{"compound": "cubic Au₃Ir", "space_group": "Pm3̄m", "system": "in the unit cell of IrPd₃", "method": "vdW-DF-cx", "remark": "doubtful", "density of electronic states g(E) within roughly 0.2 eV on either side of the Fermi level [states/eV per atom]": 0.729}